Task: estimate the r²SCAN result for the dilute limit of As doping in NiGe (No. 198).
Answer: arsenic heat of solution 0.44 eV, E$_{sol}$(As) at the solubility limit 0.63 eV, lattice volume change per dissolved arsenic atom 2.0 Å^3 and enthalpy of solution at saturation relative to that from the pure element 0.19 eV

Q: What does r²SCAN give for a dilute As solute in TcSi (Pm-3m)?
A: The arsenic heat of solution is 0.15 eV, the E$_{sol}$(As) at the solubility limit is 0.52 eV, the lattice volume change per dissolved arsenic atom is 2.8 Å^3 and the enthalpy of solution at saturation relative to that from the pure element is 0.37 eV.